{"formula": "CrSi2-type NbGe2(0001) on orthorhombic IrSi(101)", "xc": "r2SCAN+rVV10", "interfacial work of separation [J/m²]": 2.89, "shortest distance across the interface [angstrom]": 2.42, "work function difference (NbGe2 minus IrSi) [eV]": -0.91}